Crystal & Space group & System & Theory & Remark & Result \\
\hline
ordered Sc0.5Al0.5N & Pna21 & under biaxial strain of -2.25% in the (100) plane, other dimensions fixed & DFT (PBEsol) & - & lowest ω_opt(Γ) (< 0 if imaginary) 128.5 cm-1; mean electronic dielectric constant ε∞ 5.973; long-wavelength refractive index n∞ averaged over polarisation directions 2.444 \\
ordered Pd2Ge0.5Si0.5 & C2/m & - & PET-OMat-S (machine-learned potential) & doubtful & lowest ω_opt(Γ) (< 0 if imaginary) 93.48 cm-1 \\
Ga2BAs3 & Imm2 & -3% biaxial strain in the (010) plane & DFT (PBE) & - & lowest ω_opt(Γ) (< 0 if imaginary) 70.43 cm-1 \\
TiWCu2 & P4/mmm & - & MACE-MPA-0 (machine-learned potential) & - & lowest ω_opt(Γ) (< 0 if imaginary) 108.6 cm-1 \\
BiKTe2 & R-3m & - & r2SCAN meta-GGA & - & lowest ω_opt(Γ) (< 0 if imaginary) 58.76 cm-1; mean electronic dielectric constant ε∞ 10.16; long-wavelength refractive index n∞ averaged over polarisation directions 3.188 \\
ordered In0.5Al0.5P0.5As0.5 & P3m1 & uniaxially strained by +4.5% along [11-20], zero transverse strain & DFT (PBE) & - & lowest ω_opt(Γ) (< 0 if imaginary) 69.59 cm-1 \\
Au2Li & P-3m1 & +2.4% biaxial strain parallel to (0001) & SevenNet-l3i5 (machine-learned potential) & - & lowest ω_opt(Γ) (< 0 if imaginary) 45.71 cm-1 \\
PbAu4SiSb4 & Amm2 & - & MACE-MPA-0 (machine-learned potential) & - & lowest ω_opt(Γ) (< 0 if imaginary) 11.85 cm-1 \\
Mg2HfSiO6 & R3 & - & DFT (PBE) & - & lowest ω_opt(Γ) (< 0 if imaginary) 176.5 cm-1 \\
InBP2 & P3m1 & - & DFT (PBEsol) & - & lowest ω_opt(Γ) (< 0 if imaginary) 71.53 cm-1 \\
SnGeSi4 & P3m1 & - & GFN1-xTB (tight binding) & - & lowest ω_opt(Γ) (< 0 if imaginary) 42.37 cm-1 \\
ordered In0.5Ga0.5S & - & sheet, constrained to the InGaSe2 lattice & DFT (PBEsol) & - & lowest ω_opt(Γ) (< 0 if imaginary) 53.44 cm-1 \\
SnGeSi2O8 & Cmm2 & - & DFT (PBEsol) & - & lowest ω_opt(Γ) (< 0 if imaginary) 164.6 cm-1 \\
zinc blende BN & - & -3% [111] uniaxial strain & DFT-LDA & - & lowest ω_opt(Γ) (< 0 if imaginary) 1082 cm-1 \\
ordered Ge0.75Si0.25 & P3m1 & - & Tersoff (force field) & - & lowest ω_opt(Γ) (< 0 if imaginary) 119.7 cm-1 \\
Ni2CoFe2 & I4mm & - & EAM (force field) & - & lowest ω_opt(Γ) (< 0 if imaginary) 126.6 cm-1 \\
Au2Ag & Immm & under biaxial strain of -4.5% in the (001) plane, other dimensions fixed & DFT-LDA & - & lowest ω_opt(Γ) (< 0 if imaginary) 91.79 cm-1 \\
ordered W0.5Mo0.5Se0.25S1.75 & Cm & - & GFN1-xTB (tight binding) & - & lowest ω_opt(Γ) (< 0 if imaginary) 23.12 cm-1 \\
hcp Ru & P63/mmc & -0.75% biaxial strain in the (10-10) plane & DFT (PBEsol) & - & lowest ω_opt(Γ) (< 0 if imaginary) 210.4 cm-1 \\
AlInTe3 & P63/mmc & - & DFT (PBE) & - & lowest ω_opt(Γ) (< 0 if imaginary) -78.51 cm-1 \\
YLaO3 & P3m1 & -1.2% biaxial strain parallel to (0001) & DFT (PBE) & - & lowest ω_opt(Γ) (< 0 if imaginary) 112.6 cm-1; mean electronic dielectric constant ε∞ 4.602; long-wavelength refractive index n∞ averaged over polarisation directions 2.145; Δn (ne − no) -0.057 \\
Al2GaYN4 & P-42m & - & SevenNet-l3i5 (machine-learned potential) & - & lowest ω_opt(Γ) (< 0 if imaginary) 146.7 cm-1 \\
MoSeTe & - & sheet, +2% biaxial strain in its plane & DFT (PBE) & - & lowest ω_opt(Γ) (< 0 if imaginary) 131.8 cm-1 \\
RuSi2 & Fm-3m & constrained to the CoSi2 lattice & DFT (PBE) & - & lowest ω_opt(Γ) (< 0 if imaginary) 376.2 cm-1 \\